Simulation summary

[DFT (r2SCAN)] monoclinic ZrY₂CaAs₄ [#10]: ρ × λ (worst axis) = 74.5 ×10⁻¹⁶ Ω m²
[r²SCAN+rVV10] rhombohedral SbSe₂O₆ [#146]: number of electrons in occupied 5s states per Sb atom = 1.3, centre of gravity of the occupied Sb 5s states with respect to the Fermi energy = -7.84 eV, number of electrons in occupied 5p states per Sb atom = 1.1, centre of gravity of the occupied Sb 5p states with respect to the Fermi energy = -6.70 eV, number of electrons in occupied 4p states per Se atom = 2.1, centre of gravity of the occupied Se 4p states with respect to the Fermi energy = -6.67 eV